Simulation summary

Compound; Symmetry; Case; Method; Remark; Surface energy [J/m²]
rhombohedral Sn3SrSe4(01-18); R-3m; -; r2SCAN+rVV10; -; 0.24
T2-phase Ta5GeB2(112); -; -; r²SCAN; -; 3.17
orthorhombic Y3CBi(110); Cmmm; -; r2SCAN+rVV10; -; 0.95
double perovskite strontium aluminum tantalate(210); -; -; r²SCAN; -; 1.58
monoclinic Mo2W2V(201); C2/m; -; r²SCAN; -; 3.63
Sc3AsTe3; I4132; (110) surface; r²SCAN; -; 0.51
Hf2ZrC2; C2/m; (001) surface; r²SCAN; -; 2.53
tetragonal ScGeO(100); P4/nmm; -; r²SCAN; -; 1.06
tetragonal In5NiHo(001); P4/mmm; spin polarisation off; r2SCAN+rVV10; -; 1.08
hexagonal Ga2InNi3(10-11); P6/mmm; spin polarisation off; r²SCAN; -; 1.65
Ba2CuO2I; P21/m; (10-2) surface; r²SCAN; may be polar; 0.44
orthorhombic GaAuCa(210); Pnma; -; GGA-PBEsol; -; 0.97
tetragonal CoFe3(101); P4/mmm; -; r²SCAN; -; 2.82
orthorhombic CuCsSe2(021); Pmmm; -; r²SCAN; -; 0.20
Zr4CuO2; Cmcm; (010) surface; r²SCAN; -; 1.71
tetragonal GaZn2AgSe4(102); I-42m; -; r²SCAN; -; 0.39